| compound | theory | remark | thermochemical threshold energy at 0 K [eV] |
|---|---|---|---|
| gas-phase dissociative attachment (e + Ru(NH2) → NH2 + Ru⁻) | ωB97M-V//ωB97X-D3(BJ) | not checked against measurements; an atom's spin-orbit lowering may be too small | 1.87 |
| electron-impact fragmentation of Fe(OH)2 gas into the positive ion Fe(OH)⁺ and the negative ion OH⁻ | B2GP-PLYP-D3(BJ)//ωB97X-D3(BJ) | not checked against measurements | 10.42 |
| gas-phase ion-pair formation e⁻ + AlMe2(nPr) → AlMe(nPr)⁺ + CH3⁻ + e⁻ | PBE0-D3(BJ)//ωB97X-D3(BJ) | not checked against measurements | 9.36 |
| NH2⁺ + Cl + 2e⁻ channel in electron ionization of gaseous NH2Cl | B2GP-PLYP-D3(BJ)//ωB97X-D3(BJ) | not checked against measurements | 13.52 |